First-principles data

We ran r2SCAN+rVV10 on Ca-doped SrTiO3 perovskite (7 Ca replacing Sr per 8 f.u.) (one SQS supercell, lattice and ions fully relaxed) (remark: not checked against measurements) and found that its E − 0.125 E(perovskite SrTiO3) − 0.875 E(perovskite CaTiO3) is 34.1 meV per formula unit.